compound & system & theory & remark & most negative segregation energy among the sites, from the most stable site in bulk Ru (negative = attractive) [eV] \\
\hline
C at the (10-11)[1-210] symmetric tilt grain boundary in hcp Ru & 1.52 solute atoms per nm² & r2SCAN & this method missed its lab check & -0.45 \\